Calculated properties

r2SCAN on HSE06 geometries run on HfSiO4 (I41/amd), Y on Hf's site, charge 0, spin 1/2, about C1 symmetry, nucleus: Si with 4 O at 1.60 to 1.66 Å, 1.66 Å from the atom with the most spin (remark: the defect's images may have set the spin's place) finished: Voronoi spin population of the atom = -0.009 electrons
HSE06-D3(BJ)//r2SCAN+rVV10 run on otherwise clean GaSb(110), reaction Al(CH3)2* → AlCH3* + CH3(g) (desorption of a radical) at a surface Sb atom, 1.58 nm² cell (remark: not checked against measurements; includes a rearrangement of the surface) finished: desorption energy = 2.92 eV
LDA run on wurtzite Zn0.67Mg0.33O with Se on 4.17% of the anion sites, stress-free, one quasi-random Zn32Mg16O46Se2 cell, single domain (remark: the same calculation in r2SCAN+rVV10 missed its lab check) finished: piezoelectric modulus d33 = 15.8 pm/V, piezoelectric modulus d31 = -7.2 pm/V, piezoelectric modulus d15 = -11.6 pm/V, d33,f (clamped film, along c) = 7.75 pm/V
HSE06 run on missing Si atom close to the HfSiO4/Si(001) heterointerface, interface 1: upper (001) face of Si next to HfSiO4, distance into Si: 8.6 Å, site coordination: 4 Si (remark: one site in one model; the defect moves or rebonds away from this site; not converged with the cell's size; this method missed its lab check) finished: effective correlation energy U (negative for negative-U behavior), charge state 0 = 0.53 eV, effective correlation energy U (negative for negative-U behavior), charge state -1 = 0.37 eV
r2SCAN run on hexagonal InP (No. 186), wurtzite-type, stretched along [2-1-10] with transverse and shear stresses relaxed to zero (remark: not checked against measurements) finished: critical engineering strain εc at peak tensile stress = 25 %
r2SCAN run on AlN (P63mc) with O on 2.78% of the N sites (1.3×10²¹ cm⁻³), periodic array of neutral dopants, at the undoped r2SCAN lattice, no spin-orbit coupling (remark: not checked against measurements) finished: number of free electrons donated by each dopant atom = 1
r2SCAN+rVV10 run on isolated slab with 6 metal-atom layers built from bulk P21/c ZrO2 in the (001) orientation, bare 2×1 supercell of 54 Å² with 1 Ti substituting for Zr, dopants at mid-film (remark: not checked against measurements) finished: avg. effective CN of Ti = 5.0, mean distance from Ti to its bonded neighbours = 1.939 Å, mean Bader charge qB of titanium = 2.33 e, bond-vector change averaged over bonds far from the dopants = 0.03 Å
r2SCAN run on rutile GeO2 (P42/mnm), W on Ge's site, net spin 0 μB at charge +2 and 1 μB at charge +1 (remark: this method missed its lab check) finished: (+2/+1) charge transition level above the VBM = 0.76 eV, (+2/+1) charge transition level below the CBM = 1.74 eV
ωB97M-V/C-PCM//B3LYP-D4 run on aqueous cleavage of the Si-O bond of SiF-O at a corner of the cage Si4O6, whose other corners bear H (a cluster model of SiO2) by F⁻, 3 additional explicit H₂O, etchant at 1 mol L⁻¹, associative reaction path (remark: this method missed its lab check; the change with temperature is unreliable) finished: base-10 logarithm of the per-bond Eyring rate in s⁻¹ at 80 °C and an etchant concentration of 1 mol L⁻¹ = 5.4
HISS run on alpha-Al2O3, As incorporated on the Al sublattice (AsAl), total magnetic moment 1 μB for q = -3 and 0 μB for q = -4, metastable configuration at q = -4 (remark: one charge is never the lowest (negative U); an unsure charge correction; such values missed their lab check) finished: photoluminescence linewidth at 0 K for recombination of a valence-band hole with the defect in charge state -4 = 0.71 eV
harmonic transition-state theory on r2SCAN+rVV10//rev-vdW-DF2 run on the reaction Ta(CH3O)4(NH2)* → Ta(CH3OH)(CH3O)3(NH)* on N-terminated ε-TaN(10-11) (remark: the same calculation in rev-vdW-DF2 missed its lab check on barriers; a bond is so stretched that an adsorbate may be little more than its pieces) finished: log10(kf/s⁻¹) at 200 °C = -0.3, log10(kf/s⁻¹) at 300 °C = 1.9, log10(kf/s⁻¹) at 400 °C = 3.5
PBEsol run on O interstitial at the Σ3 (112)[1-10] symmetric tilt grain boundary in CsCl-type IrAl, 1 solute atom per 0.88 nm² (remark: not checked against measurements) finished: energy of the solute at its most stable segregation site minus that at an interstitial site in bulk IrAl = -1.64 eV
transition-state theory with Eckart tunneling on CCSD(T)//ωB97X-D3(BJ) run on gas-phase reaction BClI2 + HI → BI3 + HCl (remark: the same calculation in ωB97M-V missed its lab check on rates; its basis overbinds saddles with such heavy atoms, so the barrier is probably too low) finished: log10 k at 100 °C (high-pressure limit, k in cm³ molecule⁻¹ s⁻¹) = -27.3, log10 k at 200 °C (high-pressure limit, k in cm³ molecule⁻¹ s⁻¹) = -24.4, log10 k at 300 °C (high-pressure limit, k in cm³ molecule⁻¹ s⁻¹) = -22.5, log10 k at 400 °C (high-pressure limit, k in cm³ molecule⁻¹ s⁻¹) = -21.1
PBEsol on r2SCAN geometries run on tetragonal TiAlN2 (No. 141), Bi diffusion by exchange with a vacancy, ordered compound, not a random alloy, X_N–V_N pair (X = migrating atom) (remark: the same calculation in r2SCAN missed its lab check) finished: activation energy of diffusion at a fixed vacancy concentration = 2.43 eV
PW6B95-D3(BJ)//ωB97X-D3(BJ) run on gas-phase ligand-exchange reaction NbH2Cl3 + SiH4 → NbH3Cl2 + SiH3Cl (remark: not checked against measurements; a lower saddle may exist) finished: H(TS) − H(separated reactants) at 298 K on the singlet (S = 0) surface = 67.7 kJ/mol
HSE06 ΔSCF on r2SCAN geometries run on monoclinic Ga2O3, Ge–Be complex (GeGa–BeGa), charge 0, on the Ga site with 4 O at 1.84 to 1.87 Å, atom: Be with 4 O at 1.64 to 1.78 Å, part of the defect (remark: such values missed their lab check, which had only other elements) finished: Be 1s XPS chemical shift vs. Be on the Ga site (q = -1) = 0.58 eV
r2SCAN-D4//rev-vdW-DF2 run on solid Cr(C14H16)(CO)3 (C14H16 has SMILES C=C(C)CC1=C(C)Cc2ccccc21), crystal of discrete molecules packed in P21/c, 4 f.u. in the primitive cell (remark: the same calculation in rev-vdW-DF2 missed its lab check on differences between like compounds) finished: electronic energy change on sublimation (no vibrational terms) = 124.0 kJ/mol, molar enthalpy of sublimation at T = 298 K, taken as the electronic sublimation energy minus 2RT = 119.1 kJ/mol, D4 dispersion contribution to the static sublimation energy = 68.4 kJ/mol
ωB97M-V//ωB97X-D3(BJ) run on gas-phase dissociative ionization e⁻ + WOCl4(thf) → WOCl3(thf) + Cl⁺ + 2 e⁻, thf: tetrahydrofuran (remark: not checked against measurements) finished: thermodynamic energy threshold E_thr at 0 K = 15.41 eV
harmonic transition-state theory on rev-vdW-DF2 run on dissociation of adsorbed CH3CH2OH into adsorbed CH2CH2OH and H on Rh(111) with 1.9 preadsorbed Cp ligands per nm², surface cell area 1.57 nm² (remark: this method missed its lab check on clean surfaces' barriers) finished: log10(kf/s⁻¹) at 200 °C = 6.0, log10(kf/s⁻¹) at 300 °C = 7.1, log10(kf/s⁻¹) at 400 °C = 7.8, log10 of the backward rate constant in site⁻¹ s⁻¹ at 300 °C and unit coverages = 7.1
optB88-vdW//rev-vdW-DF2 run on reaction 3 WO2Cl2(g) + 4 CO(g) → W(s) + 2 WOCl3(g) + 4 CO2(g) (remark: this method missed its lab check, putting depositions too far uphill) finished: electronic contribution to the reaction energy = -0.75 eV, Gibbs reaction energy at 200 °C, all gases at 1 bar each = 0.38 eV, Gibbs reaction energy at 300 °C, all gases at 1 bar each = 0.56 eV, Gibbs reaction energy at 400 °C, all gases at 1 bar each = 0.73 eV
r2SCAN with HSE06 band edges run on Ga3AlP4 (P-43m), interstitial Zn, an ordered alloy, in the growth that favours it most, with chemical potentials relative to the elements of 0 eV for Zn (remark: a lower state may be missing; the guest may have taken a host atom's site; not checked against measurements) finished: formation energy in the 0 charge state with the Fermi level at the valence band maximum = 2.87 eV
RPBE//rev-vdW-DF2 run on SiH(CH3)3 on acac-precovered Ir(111) (3.1 acac/nm²), 1.61 nm² cell, acac: acetylacetonate (remark: the same calculation in rev-vdW-DF2 missed its lab check on clean surfaces; the layer has a lower arrangement that the search missed; the search may have missed a lower arrangement of the layer) finished: energy of adsorption (negative = exothermic) = 0.31 eV
LAK on r2SCAN geometries run on amorphous indium gallium zinc oxide with an atomic ratio of In:Ga:Zn = 10:1:1, In atom (bonded to 6 O; 2.60 Å from the defect) at interstitial H (charge +1; as a hydroxyl; nearest metals In at 2.5 Å, In at 2.6 Å, In at 2.6 Å, In at 2.7 Å and In at 3.2 Å) (remark: such values missed their lab check, which had only other elements; a learned potential made the glass; the sign means little, as η is near 1) finished: ¹¹⁵In NMR quadrupolar coupling parameter C_Q = 67 MHz
r2SCAN on HSE06 geometries run on cubic MgO (No. 225), vacancy–N complex (VMg–NO), charge -1, spin 1, about C2v symmetry, nucleus: O with 5 Mg at 1.99 to 2.06 Å, 3.05 Å from the atom with the most spin, mean of 4 alike finished: ¹⁷O quadrupolar coupling constant CQ = 1.07 MHz, Voronoi spin population of the atom = 0.033 electrons